First-principles data

We ran r²SCAN on a Zr-on-Pa substitution in cubic Pa3Sb4 in I-43d, No. 220 (16.7% Zr) and found that its density of states within about 0.4 eV of the Fermi level is 1.912 states/eV per atom. We ran GGA-PBE on a Mo-on-Zr substitution in tetragonal Hf3N4Zr in P4/mmm, No. 123 (1 in 4) and found that its density of states within about 0.4 eV of the Fermi level is 0.324 states/eV per atom. When the neutral Se vacancy (next to 3 Mo) in trigonal MoNbS2Se2 in P3m1, No. 156 (24-atom cell) is calculated with optB88-vdW (remark: doubtful), the density of states within about 0.4 eV of the Fermi level is 0.512 states/eV per atom. We ran GGA-PBEsol on a Ni-on-Li substitution in tetragonal AsFeLi in P4/nmm, No. 129 (1 in 8) and found that its density of states within about 0.4 eV of the Fermi level is 0.650 states/eV per atom, its spin polarisation near the Fermi level is -29.54 %, its net spin moment of the cell is 4.229 μB and its largest spin moment on one atom is 1.181 μB. When Zr6CN5 in P2/m is calculated with GGA-PBEsol, the density of states within about 0.4 eV of the Fermi level is 0.302 states/eV per atom. We ran GGA-PBE on Hf2Zr2CN3 in R3m and found that its density of states within about 0.4 eV of the Fermi level is 0.288 states/eV per atom. When Ba2Sr2HfNbTi2O12 in P-4m2 is calculated with optB88-vdW (remark: doubtful), the density of states within about 0.4 eV of the Fermi level is 0.170 states/eV per atom. When a neutral Na-on-K antisite in hexagonal BaKNa4 in P-6m2, No. 187 (36-atom cell) is calculated with GGA-PBEsol, the density of states within about 0.4 eV of the Fermi level is 0.753 states/eV per atom.